When Cs₅F₄I (space group C2/m, No. 12) is calculated with r2SCAN meta-GGA, the E_form is -2.62 eV atom⁻¹.
When Al₂Ni₃ZnHf₂ (space group P4̄m2, No. 115) is calculated with optB86b-vdW, the E_form is -0.55 eV atom⁻¹.
We ran PBEsol+D3(BJ) on ordered InP₀.₄As₀.₆ (space group I4̄m2, No. 119) (remark: doubtful: it includes the strain energy of another functional's geometry) and found that its E_form is -0.12 eV atom⁻¹.
We ran DFT (PBEsol) on SnCdSeTe (space group R3̄m, No. 166) and found that its E_form is -0.37 eV atom⁻¹.